Crystal; Space group; Functional; Lattice thermal conductivity at 300 K by Slack's formula [W/(m K)]; observed
tetragonal lanthanum oxytelluride (La2O2Te); I4/mmm; Slack's formula on r2SCAN's elastic constants; 6.1; -
zincblende cadmium selenide; F-43m; Slack's formula on r2SCAN+rVV10's elastic constants; 1.7; CdSe (P63mc): thermal conductivity 0.063 W/(cm K), or 6.3 W/(m K) (300 K)